DFT results

crystal & case & method & remark & direct multiphonon electron capture cross-section at 300 K, charge state +3 [cm²] \\
\hline
4H-SiC & C self-interstitial neighboring C-site P, C site with quasi-cubic stacking, spin magnetic moments of 0 μB in the +3 charge state and 1 μB in the +2 charge state, with the +3 state in a metastable atomic configuration & r2SCAN + one-dimensional multiphonon theory with HSE06 coupling & it has rearranged away from the named sites; the pair isn't bound at some charges; the carrier changes its orbital on the way; one vibration describes it poorly; one charge would lose its carrier to a band; from an extrapolated curve; other routes probably dominate; such values missed their lab check badly, and real capture can be far faster & 3.7e-22 \\